With r²SCAN, we obtain for the (001) surface of Sr5H2Si2O8 in P21/c an ionization energy of 4.65 eV. With r²SCAN, we obtain for PaNF in R-3m, rhombohedral a largest atomic moment of 0.49 μB, a magnetisation of 0.00 T and a lead of parallel spins over the best other order of -32 meV per magnetic atom. With HSE06, we obtain for spinel MgV2O4 in Fd-3m, cubic a calculated band gap of 2.52 eV. With r2SCAN+rVV10, we obtain for silver in an interstitial position in Hg2In8SnSe3S13 in Cm, monoclinic (remark: may include the filling of a band) a binding energy of one added Ag atom of -0.18 eV. With r²SCAN, we obtain for La5Co12Al54 in P6/mmm, hexagonal a shear modulus of 67 GPa and a Young's modulus of 163 GPa. Calculations on Ir8Pd3Hg3CdGa3Al6 in P4mm, tetragonal with r²SCAN yield a bulk modulus of 167 GPa. With HSE06 with spin-orbit coupling, we obtain for GaAl6Sb7 in P63, hexagonal a calculated band gap of 1.26 eV. With r2SCAN+rVV10, we obtain for the (116) CuIn2AsTe2 surface in I-4m2, tetragonal a surface energy of 0.54 J/m2.